formula & space group & case & functional & electronic DOS in a window of about ±0.2 eV centered on the Fermi energy [states/eV per atom] & strain energy [meV/atom] & avg. in-plane stress (+ = tension) [GPa] \\
\hline
Y2RuZnC & P4/mmm & +2% biaxial strain in the (100) plane & HSE06 & 0.223 & 15.81 & 6.401 \\